We ran PBE+D3 on hexagonal Cs3HBr2 in P-6m2 (remark: doubtful: it includes the strain energy of another functional's geometry) and found that its ΔHf is -1.59 eV atom⁻¹.